With r²SCAN+rVV10, we obtain for F-43m AlP(110) deposited on Pnnm OsAs2(010) an ideal work of separation of 1.89 J m⁻², a minimum interfacial distance of 2.47 Å and an interface dipole potential of 0.18 eV.

Calculations on P63/m Nb3Te4(10-10) deposited on I41/a SrAu2O4(112) with r²SCAN+rVV10 (remark: this method failed a lab check: work of separation) yield an ideal work of separation of 2.98 J m⁻².

With r²SCAN+rVV10, we obtain for Pnma IrGe(011) deposited on P21/c Ba3As14(011) (remark: this method failed a lab check: work of separation) an ideal work of separation of 0.80 J m⁻².

With r²SCAN+rVV10, we obtain for Im-3m W(110) deposited on P42/n Zr3Si(110) an ideal work of separation of 4.69 J m⁻², a minimum interfacial distance of 2.45 Å and a ΔΦ (W relative to Zr3Si) of 1.38 eV.

Calculations on Ag(001) on ZnO(10−10) (wurtzite structure) with r²SCAN+rVV10 (remark: this method failed a lab check: a work of adhesion's change between two substrates) yield an ideal work of separation of 1.23 J m⁻², a W_adh (upper limit 2 × metal surface energy) of 1.23 J m⁻² and a Young–Dupré contact angle of 93 degrees.

Calculations on R3m InSe(0001) deposited on I41/amd ScVO4(100) with r²SCAN+rVV10 yield an ideal work of separation of 0.25 J m⁻², a minimum interfacial distance of 3.17 Å and an interface dipole potential of 0.08 eV.

Calculations on an Ir(111) coating on ZrO2-terminated BaZrO3(001) with r²SCAN+rVV10 (remark: this method failed a lab check: a work of adhesion's change between two substrates) yield an ideal work of separation of 1.32 J m⁻², a W_adh (upper limit 2 × metal surface energy) of 1.32 J m⁻² and a Young–Dupré contact angle of 123 degrees.

Calculations on I-42d ZnGeP2(110) on F-43m GaP(110) with r²SCAN+rVV10 yield a work of separation W_sep of 2.04 J m⁻², a minimum distance across the interface of 2.33 Å and an interface dipole energy of 0.07 eV.

Calculations on Fd-3m SrPd2(111) deposited on I-42d CuAlS2(103) with r²SCAN+rVV10 (remark: this method failed a lab check: work of separation) yield an ideal work of separation of 1.73 J m⁻².

With r²SCAN+rVV10, we obtain for Cmcm CrB(111) on Fddd Sc2Se3(001) (remark: this method failed a lab check: work of separation) an ideal work of separation of 1.12 J m⁻².

With r²SCAN+rVV10, we obtain for I41/amd YSi2(103) on C2/c Y2SiO5(11-1) (remark: this method failed a lab check: work of separation) an ideal work of separation of 1.16 J m⁻².

With r²SCAN+rVV10, we obtain for Cc Cu2SnS3(010) deposited on R-3c LaAlO3(10-14) an ideal work of separation of 1.35 J m⁻², a minimum interfacial distance of 2.13 Å and an interface dipole potential of 1.14 eV.

With r²SCAN+rVV10, we obtain for I4/mmm KAgO(110) on Immm CsS(101) an ideal work of separation of 0.35 J m⁻², a minimum interfacial distance of 2.84 Å and an interface dipole potential of 0.77 eV.

Calculations on Fm-3m GeTe(110) deposited on R-3m LaSb5O12(10-14) with r²SCAN+rVV10 yield an ideal work of separation of 0.85 J m⁻², a minimum interfacial distance of 1.79 Å and an interface dipole potential of -0.14 eV.

Calculations on I-4 Zr3Te(110) on Pm-3m LaPb3(110) with r²SCAN+rVV10 yield an ideal work of separation of 2.57 J m⁻², a minimum interfacial distance of 2.86 Å and a ΔΦ (Zr3Te relative to LaPb3) of -0.45 eV.

With r²SCAN+rVV10, we obtain for Pmmn TaNi3(010) deposited on Fm-3m TaN(100) an ideal work of separation of 4.58 J m⁻², a minimum interfacial distance of 1.94 Å and a ΔΦ (TaNi3 relative to TaN) of 1.62 eV.

Calculations on I41/amd ScPO4(110) on Fm-3m CaSe(100) with r²SCAN+rVV10 yield an ideal work of separation of 0.55 J m⁻², a minimum interfacial distance of 2.29 Å and an interface dipole potential of 0.52 eV.

With r²SCAN+rVV10, we obtain for Pnma SrHfO3(001) deposited on R-3m Ba3Nb2O8(01-12) an ideal work of separation of 1.32 J m⁻², a minimum interfacial distance of 2.27 Å and an interface dipole potential of 0.69 eV.

Calculations on P4/mcc TaTe4(100) deposited on Pm-3m RuAl(100) with r²SCAN+rVV10 yield an ideal work of separation of 3.28 J m⁻², a minimum interfacial distance of 2.52 Å and a ΔΦ (TaTe4 relative to RuAl) of 0.41 eV.

Calculations on P63/mmc Cr2AlC(0001) deposited on I-42m Cu2ZnGeSe4(103) with r²SCAN+rVV10 (remark: this method failed a lab check: work of separation) yield an ideal work of separation of 2.89 J m⁻².

With r²SCAN+rVV10, we obtain for Fm-3m PaN(100) on Cmcm HfSi2(010) an ideal work of separation of 4.78 J m⁻², a minimum interfacial distance of 2.23 Å and a ΔΦ (PaN relative to HfSi2) of -1.20 eV.

With r²SCAN+rVV10, we obtain for I41/amd YSi2(001) deposited on R-3m Ba2NF(10-14) (remark: this method failed a lab check: work of separation) an ideal work of separation of 1.60 J m⁻².

With r²SCAN+rVV10, we obtain for P63/mmc Os(0001) on R-3m GeSb2Te4(0001) (remark: this method failed a lab check: work of separation) an ideal work of separation of 1.74 J m⁻².

Calculations on Pa-3 RuTe2(100) on I-42m Cu2HgSiTe4(001) with r²SCAN+rVV10 yield an ideal work of separation of 0.77 J m⁻², a minimum interfacial distance of 2.70 Å and an interface dipole potential of 0.37 eV.